Calculated properties

Within optB88-vdW, tetragonal Al1 In2 La1 (space group P4/mmm) (remark: without LO-TO splitting) is found to have a highest zone-center phonon frequency of 188 cm⁻¹. Within MACE-MPA-0 (machine-learned potential), rhombohedral Be2 Cd1 S5 Zn2 (space group R3m) (biaxial ε$_∥$ = +2%, (11$\bar{2}$0) plane) is found to have a volume of 19.4 Å³ per atom. Within PBEsol, tetragonal K5 O1 Rb1 Te2 (space group I4mm) is found to have a longitudinal speed of sound in a polycrystal of 2.910 km/s, a transverse speed of sound in a polycrystal of 1.715 km/s and an elastic Debye temperature of 175.6 K. GdAsO4 (space group I41/amd) was studied in PBE0, where its calculated band gap equals 6.83 eV. trigonal As1 Ba1 Mg2 Sb1 (space group P3m1) was studied in PBEsol+D3, where its volume equals 28.3 Å³ per atom. Within Hartree-Fock, monoclinic Ca1 O8 Sn1 Sr1 Ti2 (space group Cm) (remark: doubtful: the cell is unstable against strain in DFT) is found to have a shear modulus (Hill average) of 62.12 GPa, a Young's modulus (Hill average) of 162.5 GPa, a Poisson's ratio (Hill average) of 0.308, a longitudinal speed of sound in a polycrystal of 7.109 km/s, a transverse speed of sound in a polycrystal of 3.745 km/s and an elastic Debye temperature of 522.8 K. trigonal Ge1 W2 (space group P$\bar{3}$m1) was studied in r²SCAN, where its volume equals 16.0 Å³ per atom. tetragonal Fe1 O2 (space group P4$_2$nm) ([100] axis strained uniaxially by +1.6%) was studied in PBE0, where its net magnetic moment equals 0.00 μB per atom.